Computed values

We ran HSE06-D3(BJ)//r2SCAN+rVV10 on the reaction [C4H12NSi]* + Mo(C6H6)2 → [C4H12NSi]Mo(C6H6)* + C6H6 at a full inhibitor layer of bis(dimethylamino)dimethylsilane (bound by SiMe2(NMe2)2 + H* → SiC4H12N* + C2H7N; 2.1 per nm²) on amorphous SiO2 with 4.1 OH per nm² (1.45 nm² cell) (remark: not checked against measurements; a structure isn't fully relaxed; one patch of a glass that a learned potential made; the slab has a lower form) and found that its reaction energy from the separated reactants to the separated products is 1.91 eV.
We ran a collision-limit estimate on r2SCAN-D4//PBE0-D3(BJ) on the gas-phase reaction Ca(dmp)2 → Ca(dmp) + dmp (dmp: 3-dimethylaminopropyl) (remark: not checked against measurements) and found that its upper-bound log10 k(p→∞) at 200 °C, with k in s⁻¹ is -6.9, its upper-bound log10 k(p→∞) at 300 °C, with k in s⁻¹ is -2.0 and its upper-bound log10 k(p→∞) at 400 °C, with k in s⁻¹ is 1.4.
When a free-standing (110) film of 6 cation layers cut from tetragonal (P42/nmc) HfO2 (indexed on a 3.6 × 3.6 × 5.2 Å cell, bare, held to its symmetry) is calculated with HSE06 on r2SCAN+rVV10 geometries (remark: not checked against measurements; keeps its phase only while its symmetry is held), the surface energy γ (mean of both faces) is 1.86 J/m2, the E_rel (reference: bulk monoclinic P21/c) is 658.4 meV per cation and the absolute vacuum-level difference between the two surfaces is 0.00 eV.
When an O atom (bonded to 3 In and 1 Ga; 3.97 Å from the defect) at interstitial H (charge +1; as a hydroxyl; nearest metals Ga at 2.4 Å, In at 2.4 Å, In at 2.7 Å, Zn at 2.8 Å and Zn at 3.0 Å) in a-In–Ga–Zn–O with cation ratio In:Ga:Zn = 2:1:2 is calculated with DFT (r2SCAN) (remark: such values missed their lab check; a learned potential made the glass), the C_Q(¹⁷O) is -1.21 MHz and the electric field gradient asymmetry parameter is 0.56.
When an O atom (bonded to 1 In and 2 Ga; 3.98 Å from the defect) at interstitial H (charge -1; as a hydroxyl; nearest metals In at 2.4 Å, In at 2.5 Å, Ga at 2.8 Å, In at 2.9 Å and In at 3.0 Å) in amorphous indium-gallium oxide (1:1 In:Ga) is calculated with HSE06 on r2SCAN geometries (remark: such values missed their lab check; a learned potential made the glass; it may ionize in a larger cell; metals trap two of the electrons, and in HSE06 such forms are almost never as stable as charge +1; includes a lasting rearrangement of the glass), the C_Q(¹⁷O) is 6.75 MHz.
When the point defect V_In in CuAu-I ordered InGaAs2 (#115) (M_tot = 2 μ_B at q = -1, M_tot = 1 μ_B at q = -2) is calculated with DD-r2SCAN (remark: such barriers missed their lab check, and real ones can be far lower), the classical electron-capture energy barrier from the crossing of the configuration-coordinate curves, initial charge -1 is 0.00 eV, the ΔEb for e⁻ capture (Marcus), initial charge state -1 is 0.00 eV and the nonradiative hole capture barrier in the Marcus approximation, charge state -2 before capture is 0.24 eV.
When a parallel bilayer of Bi2Se3 on InSe in AbbA BcAbC stacking (stacking sequence read from the bottom up, capital letters denote anions, lattice-matched by strain) is calculated with optB86b-vdW (remark: not checked against measurements; sensitive to the choice of valence shells), the vertical separation between the closest atomic planes of neighboring layers is 2.900 angstrom.
We ran rev-vdW-DF2 on I in place of one W atom in the top plane of the W(110) surface (I relaxes off the site) (remark: this method missed its lab check on pure metals) and found that its substitution energy of I for W (I referenced to gas-phase HI minus ½ H2, W to solid W) is -1.29 eV and its energy of segregation from the corresponding site 4.4 Å deep to this site (negative if favorable) is -5.89 eV.
We ran hybrid DFT (HSE06) on O-vacancy defect near the interface between HfO2 and Si(001) (1.0 Å into the amorphous HfO2 from interface 2, the lower (001) face of Si against HfO2, at a site bonded to 1 Hf + 1 Si) (remark: one site in one model) and found that its total spin magnetic moment (q = 0) is 0.00 μB and its shortest Si-Hf distance across the vacancy in charge state 0 is 2.93 angstrom.
We ran HSE06 ΔSCF on r2SCAN+rVV10 geometries on a Mo atom (in ClMoO2; bonded to 2 O and Cl, and to 2 N of the surface) of the adsorbed product of the step N-H* + MoO2Cl2 → N-MoO2Cl* + HCl on GaN(10-10) with coadsorbed NH2 and H, one on each first-layer Ga and N atom, respectively (adsorption density 1.01 nm⁻²) (remark: its lab check passed, but had no case like this; its calibration, in a metal, may not carry over; the product may have lower forms; less sure, as electrons probably drifted into a level that the hole pulls down; functionals disagree widely; less sure for a transition metal in a compound) and found that its Mo 3d5/2 binding energy (referenced to the vacuum level of the adsorbate-free surface, calibrated to one measured line) is 236.53 eV.
When an isolated neutral F–Ca atom pair (lowest electronic state found, unrestricted calculation) is calculated with scalar-relativistic r2SCAN, the net number of unpaired spins at a separation of 1.6 Å is 1.
When an O atom (bonded to 3 Zr at 2.08 to 2.11 Å; 4.3 Å into the amorphous ZrO2 from the interface) in a stack of amorphous ZrO2 on amorphous SiO2 is calculated with hybrid DFT (HSE06) (remark: one small model of the interface), the IAO atomic charge of oxygen in the electronic ground state is -0.79 e.
We ran hybrid DFT (HSE06) on the point defect Mo_Mg in tetragonal MgF2 (remark: less sure for a partly filled d or f shell; the host's gap may be too narrow) and found that its (+1/+2) CTL above the VBM is 2.69 eV, its (+1/+2) CTL below the CBM is 6.78 eV, its (0/+1) CTL above the VBM is 7.13 eV and its (0/+1) CTL below the CBM is 2.34 eV.
When a Cl atom (bonded to Hf; accepting an H bond from O; Cl-Hf 2.47 Å; one of 2 alike) of intact adsorbed HfCl4 on OH-terminated amorphous Al2O3 (7.2 OH nm⁻²) (adsorption density 0.90 nm⁻²) is calculated with r2SCAN ΔSCF on r2SCAN+rVV10 geometries (remark: its lab check passed, but had no case like this; one small patch, and a learned potential made the glass; the surface is metastable, as it has a lower form; a bond of the surface opens), the Cl 2p3/2 binding energy (referenced to the vacuum level of the adsorbate-free surface, calibrated to one measured line) is 202.88 eV.
When the point defect V_O in cubic Y2O3 (#206) (charge -1, spin 1/2, about C1 symmetry, nucleus: Y with 5 O at 2.23 to 2.33 Å, 3.55 Å from the atom with the most spin) is calculated with r2SCAN on HSE06 geometries, the Voronoi spin population of the atom is -0.037 electrons.
When the reaction BH2OC(CH3)(CHC(CH3)(O))* → acac* + BH2* on Rh(211) (acac: acetylacetonate) is calculated with harmonic transition-state theory on rev-vdW-DF2 (remark: this method missed its lab check on barriers), the lg(k_fwd/s⁻¹) at 200 °C is 4.7, the lg(k_fwd/s⁻¹) at 300 °C is 6.2, the lg(k_fwd/s⁻¹) at 400 °C is 7.3, the log₁₀(k_−1/s⁻¹), reverse step, per site with θ = 1 for each reacting adsorbate, T = 300 °C is 5.0 and the log10 of the reactive sticking coefficient at 300 °C is 0.0.
When the gas-phase dissociation InMe2(dmp) → InMe(dmp) + CH3 (dmp: 3-dimethylaminopropyl) is calculated with ωB97M-V//ωB97X-D3(BJ) (remark: not checked against measurements), the bond dissociation energy (BDE) at 0 K is 2.86 eV.
We ran ωB97M-V/SMD//B3LYP-D4 with no outer waters on [Ti(C2O4)(OH)2(H2O)2] (solvent: water) (distorted octahedral, singlet, ligand bound by 2 carboxyl O; ligand, in any protonation state: oxalate) and found that its intrinsic atomic orbital partial charge on titanium is 1.50 e, its intrinsic atomic orbital charge on the oxalate ligand is -1.29 e, its average H2O ligand charge (IAO) is 0.19 e, its ⟨q_IAO⟩ of the OH ligands is -0.30 e and its most positive IAO partial charge among the hydrogen atoms is 0.449 e.
When the elementary step Si(CH3)3(OC(CH3)(CHC(CH3)(O)))* → Si(CH3)3* + acac* over Ir(111) (acac: acetylacetonate) is calculated with optB88-vdW//rev-vdW-DF2 (remark: not checked against measurements), the reaction energy with each species adsorbed separately is 0.04 eV.
We ran rev-vdW-DF2 on an ordered monolayer of the thiol C7H8S (R-SH → RS* + ½ H2, R = benzyl) on pristine (0001) facet of Ru (grafting density 4.54 molecules/nm², 2 per simulation cell) (remark: this kind of calculation missed its lab check) and found that its d_SAM (top uncoated-surface atom to top adsorbate atom, excl. H) is 6.7 angstrom.
We ran harmonic transition-state theory on r2SCAN+rVV10//rev-vdW-DF2 on the reaction Co(iPr-dad)2* → Co(CH3CH(CH3)NCHCNCH(CH3)CH3)(iPr-dad)* + H* on Co/Si-terminated CoSi(100) (iPr-dad: 1,4-diisopropyl-1,4-diazabutadiene) (remark: the same calculation in rev-vdW-DF2 missed its lab check on barriers; the energy of spin polarization is rev-vdW-DF2's; the slab's lower magnetic state isn't used) and found that its log₁₀(k_−1/s⁻¹), reverse step, per site with θ = 1 for each reacting adsorbate, T = 300 °C is -12.2 and its log10 of the reactive sticking coefficient at 300 °C is 0.0.
We ran LAK + Landauer transport on an interstitial oxygen impurity at a Σ5 [001](210) symmetric tilt boundary in NiAl (CsCl structure) (segregant areal density 2.73 nm^-2) (remark: the same calculation in r2SCAN missed its lab check on pure metals' clean boundaries; may not be converged) and found that its segregation-induced change in GB specific resistance is 0.153 fΩ m², its area-normalized resistance is 1.00 fΩ m², its mean electron reflectance is 50.4 % and its ballistic Landauer conductance per unit area is 0.5024 ×10¹⁵ S/m².
When the recoil ejection of NH from the surface of a-Si3N4 with F and NH after structural rearrangement (whole NH group kicked along the outward surface normal, 2 N–Si bonds to the surface, group's N atom 0.68 Å below the topmost atom, 1.16 nm² cell, 0 K) is calculated with r2SCAN molecular dynamics (remark: not checked against measurements; a learned potential made the glass; the threshold for a recoil of one of its atoms alone could be quite different), the energy threshold for recoil-induced ejection (E_thr) is 8.44 eV and the ratio of the recoil energy threshold to the removal energy with atoms held fixed is 1.23.
When an extra Ir atom in amorphous Ir45Ta55 (relaxed from the largest voids, mean over sites) is calculated with RPBE on r2SCAN geometries (remark: the same calculation in r2SCAN missed its lab check; a learned potential made the glass; single hops understate the barrier to diffusion), the minimum single-hop barrier is 1.49 eV.